Computed values

Task: estimate the scalar-relativistic r²SCAN result for an isolated pair of neutral S and Se atoms (lowest electronic state found, relative to the separate atoms) (remark: not checked against measurements).
Answer: interaction potential at an internuclear distance of 1.8 Å -3.210 eV and interaction potential at an internuclear distance of 2 Å -4.252 eV

Task: estimate the a mean-field microkinetic model on r²SCAN+rVV10//rev-vdW-DF2 (worse than guessing on published processes) result for Ru thermal ALD on Ru(10-15) with Ru(TMM)(CO)3 as precursor and O3 then H2 as co-reactants (doses: 10 Pa for 2 s then 100 Pa for 10 s then 100 Pa for 10 s, with 5 s purges, tmm: trimethylenemethane) (remark: this model missed its lab check; every site acts as a step edge in the model; the precursor already loosens a ligand as it lands; the model has no sink for the precursor's carbon, so any that stays limits growth).
Answer: minimum temperature of the ALD window, scanned from 50 to 400 °C 125 °C

Task: estimate the HSE06 hybrid DFT result for an O dangling bond (backed by one Si) near the interface of SiO2 on Si(001) under 1.5% biaxial compression (5.4 Å into the a-SiO2 from interface 1) (remark: one site in one model; one charge is only metastable; a nearby site is lower; a lower state of another sort isn't counted; this method missed its lab check).
Answer: vertical (Franck–Condon) transition level from charge state 0 to -1, above EV of Si 0.87 eV, E_relax after vertical transition (0 → -1) 1.10 eV and ΔQ between the relaxed geometries of charge states 0 and -1 2.5 amu^½ Å

Task: estimate the RPBE//rev-vdW-DF2 result for *CH3CH2CH2 → *CH3CH2CH + *H on theta-CuAl2(001) (Al-terminated) (remark: not checked against measurements).
Answer: energy change of the surface reaction, each species adsorbed on its own 0.21 eV